Computed values

Compound & Space group & Theory & Remark & Total magnetic moment per atom [μ_B/atom] \\
\hline
Ca1 O6 Sc4 & C2/m, monoclinic & r2SCAN meta-GGA & - & 0.00 \\
Ba2 Ir3 Si5 & Ibam, orthorhombic & r2SCAN meta-GGA & - & 0.00 \\
Bi1 Ga1 Ge2 & I-42d, tetragonal & r²SCAN+rVV10 & - & 0.00 \\
As3 B4 P1 & P-43m, cubic & HSE06 hybrid DFT & - & 0.00 \\
H6 Ni1 Pd1 Sr2 & Fm-3m, cubic & r2SCAN meta-GGA & - & 0.00 \\
La7Mo7O30 & R3 & r²SCAN+U & the magnetic order is undecided & 0.07 \\
calcium pyrovanadate & C2/m, monoclinic & r2SCAN meta-GGA & - & 0.00 \\
C1 Pa2 Pb1 & R-3m, rhombohedral & r2SCAN meta-GGA & - & 0.00 \\
La2 Ni1 S2 Se2 & I4/mmm, tetragonal & r2SCAN meta-GGA & - & 0.00 \\
Sc3Sb2S & P-3m1 & r2SCAN meta-GGA & - & 0.00 \\
Hf2 N3 Sr1 & Immm, orthorhombic & r2SCAN meta-GGA & - & 0.00 \\
Ca2ZrN2 & R-3m & r²SCAN+rVV10 & - & 0.00 \\
Ba3 C6 F2 N1 & R3m, rhombohedral & r2SCAN meta-GGA & - & 0.00 \\
Zn2AlO2N & Cmc21 & r2SCAN meta-GGA & - & 0.00 \\
Th3As4 & P4/nmm & HSE06 hybrid DFT & - & 0.00 \\
Br1 Cl1 F4 V2 & P2/m, monoclinic & r²SCAN+U+rVV10 & - & 0.00 \\
C1 O4 Si1 & I-4, tetragonal & rev-vdW-DF2 & - & 0.00 \\
As3 Na1 Sn4 & R-3m, rhombohedral & r2SCAN meta-GGA & - & 0.00 \\
Hf1 O8 Sr1 V2 & P-1, triclinic & r2SCAN meta-GGA & - & 0.00 \\
C12 Se2 Y3 & P-3m1, trigonal & rev-vdW-DF2 & - & 0.00 \\
Ag4Mn3O8 & P4132 & r2SCAN meta-GGA & - & 0.60 \\
disodium tungstate & Fd-3m, cubic & r²SCAN+rVV10 & - & 0.00 \\
Cu1 Sb1 Se1 Te1 & Pnma, orthorhombic & HSE06 hybrid DFT & - & 0.00 \\
Cd2PI & Pna21 & r²SCAN+rVV10 & - & 0.00 \\